Computed values

- TiW2Mo4Al (R3m), R3m order with 75% unlike pairs: GGA-PBEsol density of states within about 0.4 eV of the Fermi energy 0.820 states/eV per atom, total energy with respect to the R-3m configuration with 100% unlike-atom pairs 6.010 meV/atom
- Ge3 Pt7 Si1 (No. 187), with the lattice vectors of Ni7Ge3Si: GGA-PBEsol density of states within about 0.4 eV of the Fermi energy 0.293 states/eV per atom
- Co6 Hf7 (No. 166), with the lattice vectors of Nb7Co6: GGA-PBEsol density of states within about 0.4 eV of the Fermi energy 0.860 states/eV per atom
- Cu1 Fe2 Ni9 (No. 123): mTASK density of states within about 0.4 eV of the Fermi energy 0.641 states/eV per atom, electron spin polarization in an energy window around EF -59.63 %, largest on-site spin moment 3.290 μB